compound & case & functional & remark & result \\
\hline
amorphous multicomponent oxide with In, Ga and Zn cations in a mole ratio of 4:1:1 & O atom (bonded to 3 In and 1 Zn; 3.65 Å from the defect) at an O vacancy (charge 0; the missing O was bonded to 1 In, 1 Ga and 2 Zn; nearest metals Ga at 1.6 Å, In at 1.7 Å, Zn at 2.4 Å, Zn at 2.5 Å and Zn at 3.5 Å) & LAK on r²SCAN geometries & such values missed their lab check; a learned potential made the glass & nuclear quadrupole coupling constant C_Q of ¹⁷O 2.41 MHz \\
CO$_{2}$ adsorbate on the (0001) surface of α-quartz SiO$_{2}$ with a geminal silanol coverage of 9.7 per nm² & adsorbed as the whole molecule, 0.70 per square nanometre & RPBE-D3//r²SCAN+rVV10 & the same calculation in r2SCAN+rVV10 missed its lab check & ΔE$_{ads}$ (negative means binding) -0.18 eV \\